DFT results

| compound | symmetry | theory | remark | relative energy vs. the P4/nmm polymorph [meV per atom] |
|---|---|---|---|---|
| LuSeF | Cmcm | DFT (PBEsol) | - | -8.13 |
| BIr | Cmcm | RPA@r²SCAN | doubtful: it includes the strain energy of another functional's geometry | -12.42 |
| wurtzite BiIn | - | PET-OMat-S (machine-learned potential) | - | 12.29 |